DFT results

Crystal; Space group; Case; Functional; Remark; Result
Nb3Co2Cu; P-3m1; +2% uniaxial strain along [11-20], other dimensions held; PBEsol; -; lowest q = 0 optical phonon frequency ν_opt (minus sign if imaginary) 105.5 1/cm
Sc4Pd3PtBi4; P-43m; on the lattice of Gd4Pd3PtBi4; PET-OMat-S (machine-learned potential); -; lowest q = 0 optical phonon frequency ν_opt (minus sign if imaginary) 58.43 1/cm
tetragonal V4MoAl; #123; pressurized to 6 GPa; MACE-MPA-0 (machine-learned potential); -; lowest q = 0 optical phonon frequency ν_opt (minus sign if imaginary) 93.55 1/cm
rhombohedral Ba3Lu4O9; #146; shear strain of +1.5% between the [1-100] and [0001] directions; PBEsol; -; "lowest q = 0 optical phonon frequency ν_opt (minus sign if imaginary) 32.84 1/cm; mean electronic dielectric constant ε_∞ 4.402; long-wavelength refractive index n_∞ averaged over polarisation directions 2.098"
Fr2K2OCl2; I4/mmm; -; HSE06; -; lowest q = 0 optical phonon frequency ν_opt (minus sign if imaginary) 28.53 1/cm
monoclinic InBiSe; #11; -; HSE06+D3(BJ); -; lowest q = 0 optical phonon frequency ν_opt (minus sign if imaginary) 33.23 1/cm
orthorhombic WAlS4; #65; -; optPBE-vdW; -; lowest q = 0 optical phonon frequency ν_opt (minus sign if imaginary) -143.8 1/cm
tetragonal Ba4CaTe5; #139; cell parameters taken from Sr4CaTe5; r2SCAN; -; lowest q = 0 optical phonon frequency ν_opt (minus sign if imaginary) 24.34 1/cm
trigonal Al2NP; #156; pressurized to 2.5 GPa; r2SCAN; -; lowest q = 0 optical phonon frequency ν_opt (minus sign if imaginary) 159.3 1/cm
tetragonal silicon tetrabromide (SiBr4); #121; -; vdW-DF2; -; lowest q = 0 optical phonon frequency ν_opt (minus sign if imaginary) 37.19 1/cm
hexagonal boron nitride; -; shear strain of +3% between the [0001] and [1-100] directions; rev-vdW-DF2; doubtful: the differences between the cells may be largely numerical noise or rounding; lowest q = 0 optical phonon frequency ν_opt (minus sign if imaginary) 83.38 1/cm
orthorhombic WHfO4; #44; cell parameters taken from WTiO4; r2SCAN; -; lowest q = 0 optical phonon frequency ν_opt (minus sign if imaginary) -114.6 1/cm
orthorhombic Zn5S4Se; #44; -; Stillinger-Weber (force field); -; lowest q = 0 optical phonon frequency ν_opt (minus sign if imaginary) 68.51 1/cm
trigonal SrCu2S2; #164; -; PBEsol; -; lowest q = 0 optical phonon frequency ν_opt (minus sign if imaginary) 66.49 1/cm
Cu3AsS4; P-43m; +2.4% biaxial strain in the (001) plane; HSE06; -; lowest q = 0 optical phonon frequency ν_opt (minus sign if imaginary) 64.14 1/cm
monoclinic Ag3Tl2BiO6; #12; (100) in-plane biaxial strain of +1.6%; PBEsol; -; lowest q = 0 optical phonon frequency ν_opt (minus sign if imaginary) 13.67 1/cm